{"formula": "Ag5LaSr4", "sg": "P4/mmm", "xc": "r²SCAN", "wavelength (dip in reflectance) [nm]": 610, "reflectance (dip in reflectance) [%]": 39}
{"formula": "Ir4Cu3CaO12", "sg": "Im-3", "xc": "r²SCAN", "wavelength (dip in reflectance) [nm]": 740, "reflectance (dip in reflectance) [%]": 19}
{"formula": "Al3Ga4Zn4", "sg": "P-1", "xc": "r²SCAN", "wavelength (dip in reflectance) [nm]": 650, "reflectance (dip in reflectance) [%]": 81}
{"formula": "NiVTi", "sg": "P4/nmm", "xc": "r²SCAN", "wavelength (dip in reflectance) [nm]": 490, "reflectance (dip in reflectance) [%]": 52}
{"formula": "CoFeTiSc", "sg": "F-43m", "xc": "r²SCAN", "wavelength (dip in reflectance) [nm]": 610, "reflectance (dip in reflectance) [%]": 51}
{"formula": "Ca2AlSi3", "sg": "Imm2", "xc": "r²SCAN", "wavelength (dip in reflectance) [nm]": 510, "reflectance (dip in reflectance) [%]": 37}
{"formula": "InRhY2", "sg": "P4/mmm", "xc": "r²SCAN", "wavelength (dip in reflectance) [nm]": 430, "reflectance (dip in reflectance) [%]": 42}
{"formula": "AgCa2Sb2", "sg": "C2/m", "xc": "r2SCAN+rVV10", "wavelength (dip in reflectance) [nm]": 480, "reflectance (dip in reflectance) [%]": 40}
{"formula": "SnAgSr2", "sg": "Fm-3m", "xc": "r²SCAN", "wavelength (dip in reflectance) [nm]": 560, "reflectance (dip in reflectance) [%]": 42}
{"formula": "Mo2P3", "sg": "C2/m", "xc": "r²SCAN", "wavelength (dip in reflectance) [nm]": 530, "reflectance (dip in reflectance) [%]": 42}
{"formula": "La2CaN", "sg": "P-3m1", "xc": "r2SCAN+rVV10", "wavelength (dip in reflectance) [nm]": 400, "reflectance (dip in reflectance) [%]": 16}
{"formula": "CdZr2", "sg": "I4/mmm", "xc": "r²SCAN", "wavelength (dip in reflectance) [nm]": 520, "reflectance (dip in reflectance) [%]": 53}
{"formula": "SnMgTm", "sg": "I4/mmm", "xc": "r²SCAN", "wavelength (dip in reflectance) [nm]": 660, "reflectance (dip in reflectance) [%]": 43}
{"formula": "SnCuNiSc", "sg": "F-43m", "xc": "r²SCAN", "wavelength (dip in reflectance) [nm]": 480, "reflectance (dip in reflectance) [%]": 42}
{"formula": "AlNi9Ta2", "sg": "P4/mmm", "xc": "r²SCAN", "wavelength (dip in reflectance) [nm]": 630, "reflectance (dip in reflectance) [%]": 58}
{"formula": "NdCoAl4", "sg": "Pmma", "xc": "r²SCAN", "wavelength (dip in reflectance) [nm]": 460, "reflectance (dip in reflectance) [%]": 51}